* CaIn$_{2}$S$_{4}$ (Cccm), lithium replacing calcium: r2SCAN with HSE06 band edges (remark: further charges may be stable) emission FWHM at 300 K for electron capture in charge state 0 0.48 eV
* BeCN2 (I-42d), (310) surface, ending in Be over N: r²SCAN occupied surface-state energy relative to the VBM 0.78 eV, empty surface state depth below E$_{C}$ 0.33 eV, isotropic surface stress f (tensile positive) 0.0 N/m